crystal; symmetry; system; theory; remark; result; measured
MoWTiC2; R3m, no. 160; -; DFT (PBE); -; "N(E) within ~0.2 eV of EF 0.685 states/eV per atom; Drude ħω_p (rms average over x, y and z) 3.692 eV; unscreened plasma energy in the basal plane 3.578 eV; unscreened plasma frequency along c 3.910 eV; ρ0λ averaged over transport directions 10.72 10⁻¹⁶ Ω m²; in-plane ρλ product 11.63 10⁻¹⁶ Ω m²"; -
hexagonal-diamond Ge; P63/mmc, no. 194; started as lonsdaleite; DFT (PBE); doubtful; "elastic tensor component C44 34.75 GPa; Poisson's ratio (Voigt–Reuss–Hill average) 0.209; calculated Vickers hardness (empirical relation) 6.482 GPa; speed of sound (longitudinal, polycrystalline) 4.833 km s⁻¹; aggregate shear-wave velocity VS 2.931 km s⁻¹; elastic-constant Debye temperature TD 333.7 K"; "Ge (Fd-3m): Poisson's ratio 0.279, longitudinal speed of sound 5400 m/s (low frequency), transverse speed of sound 3.26 km/s; Ge (diamond, Fd-3m): Knoop hardness 800 kgf/mm² (298 K); Ge (phase not stated): Debye temperature 374 K (low temperature limit)"
GeSiC2; P-4m2, no. 115; -; r2SCAN0; -; computed smallest direct gap 3.555 eV; -
Cr3Al4C6; R-3m, no. 166; -; DFT (PBE); -; ΔHf 0.1 eV/atom; -
Al2B4N3As3; Amm2; on the lattice of Al2B4N3P3; HSEsol; -; computed smallest direct gap 1.701 eV; -
ZnGeO2; Cmc21, no. 36; at 3 GPa; rev-vdW-DF2; -; "lattice constant a 4.261 Å; b 4.683 Å; lattice constant c 9.255 Å; crystal density 6.114 g cm⁻³; ⟨dNN⟩ 1.908 Å; d_min(Ge–first shell) 1.856 Å"; -
Si2CGe; P3m1, no. 156; -; GFN1-xTB (tight binding); -; N(E) within ~0.2 eV of EF 0.071 states/eV per atom; -
Nb5TaTiN7; I4mm, no. 107; -; PET-OMat-S (machine-learned potential); without LO-TO splitting; highest-frequency Γ mode without LO–TO splitting 566 cm⁻¹; -
GaInSeTe; R3m, no. 160; -; PBE+D4; -; computed band-gap energy 0.3 eV; -
Li2AuGa; F-43m; -; DFT (LDA); without LO-TO splitting; highest-frequency Γ mode without LO–TO splitting 410 cm⁻¹; -
SbCl3; -; sheet; DFT (PBEsol); -; E_vac − E_VBM 7.1 eV; -
In2GaSb3; Cm; -; DFT (PBE); -; "crystal density 5.369 g cm⁻³; ⟨dNN⟩ 2.768 Å; lattice constant a 17.05 Å; b 4.580 Å; lattice constant c 10.94 Å; conventional unit-cell parameter β 105.8 deg"; -
HAsTe3; R-3, no. 148; at 0.5 GPa; vdW-DF; -; volume per atom 26 Å^3/atom; -
CdZn9; Amm2; +1.5% biaxial strain in the (001) plane, other dimensions held; DFT (r2SCAN); doubtful; total energy per atom referenced to zero strain 3.709 meV/atom; -
PbSn2Si; R3m, no. 160; -; SevenNet-l3i5 (machine-learned potential); without LO-TO splitting; highest-frequency Γ mode without LO–TO splitting 296 cm⁻¹; -
Ge2Sb2Se5; Cm; -; PET-OMat-S (machine-learned potential); -; volume per atom 27 Å^3/atom; -